Calculated properties

Q: What does HISS+SOC give for ScSF [P4/nmm, No. 129]?
A: The effective mass of electrons is 0.43 m₀.

Q: What does r²SCAN give for Ti2Ru3Sb2 [R3m, No. 160]?
A: The effective mass of electrons is 0.69 m₀.

Task: estimate the PBEsol result for CaZnP [C2/m, No. 12] (remark: doubtful).
Answer: effective mass of electrons 0.43 m₀

Task: estimate the HSE06 result for CaSn2S3 [P-3m1, No. 164].
Answer: effective mass of electrons 0.23 m₀

Task: estimate the LDA result for 2H-aluminium nitride.
Answer: effective mass of electrons 0.32 m₀

Task: estimate the r²SCAN result for ordered K0.5Na0.5InAs [P2_1/m, No. 11] (superlattice, 2/2 stacking).
Answer: effective mass of electrons 0.15 m₀

Q: What does PBEsol give for RbAlAs [C2/m, No. 12]?
A: The effective mass of electrons is 0.35 m₀.

Q: What does r2SCAN+D3(BJ) give for ZrSeHBr [R3m, No. 160]?
A: The effective mass of electrons is 0.78 m₀.

Q: What does PBEsol give for MgZn3Hg2TeSSe4 [Cm, No. 8] (superlattice, 2/2 stacking)?
A: The effective mass of electrons is 0.06 m₀.

Task: estimate the rVV10 result for NbSe2H [R3m, No. 160].
Answer: effective mass of electrons 0.63 m₀

Q: What does mBJ give for CsSrSb [P4/nmm, No. 129] (remark: doubtful)?
A: The effective mass of electrons is 0.84 m₀.

Q: What does MS1 give for Sc2Te3 [I41md]?
A: The effective mass of electrons is 2.88 m₀.

Q: What does r²SCAN give for ordered BiTa0.5Nb0.5O4 [P-1, No. 2] (superlattice, 2/2 stacking) (remark: doubtful)?
A: The effective mass of electrons is 1.80 m₀.

Task: estimate the SOGGA result for Na2SrSeS [P3m1, No. 156] (superlattice, 3/3 stacking).
Answer: effective mass of electrons 0.24 m₀

Task: estimate the HSE06 result for MgSnSbAs [Cc, No. 9].
Answer: effective mass of electrons 0.08 m₀

Q: What does HSE06 give for SrCeN2 [R-3m]?
A: The effective mass of electrons is 0.55 m₀.

Q: What does r2SCAN+D3(BJ) give for K2CAs2 [C2/m, No. 12] (remark: doubtful)?
A: The effective mass of electrons is 1.17 m₀.

Task: estimate the HSE06 result for BeMg2SSe2 [Imm2, No. 44].
Answer: effective mass of electrons 0.26 m₀

Q: What does MS-B86bl give for ordered Al0.5In0.5Se [Pmmn, No. 59] (superlattice, 2/2 stacking) (remark: doubtful: the gap is so narrow that the bands may be inverted)?
A: The effective mass of electrons is 0.13 m₀.

Task: estimate the HLE17 result for HfZrO4 [P21] (4 + 4 superlattice).
Answer: effective mass of electrons 1.69 m₀

Q: What does PBEsol give for NaSrZnBi [F-43m] (remark: doubtful: the gap is so narrow that the bands may be inverted)?
A: The effective mass of electrons is 0.20 m₀.

Q: What does r²SCAN give for Cu4TiGeS6 [Cm]?
A: The effective mass of electrons is 0.65 m₀.

Task: estimate the mBJ result for ordered Cd0.5Zn0.25Hg0.25S [Pc, No. 7] (superlattice, 2/2 stacking).
Answer: effective mass of electrons 0.23 m₀

Q: What does HSE06 give for NaCaCl3 [R3c, No. 161]?
A: The effective mass of electrons is 0.42 m₀.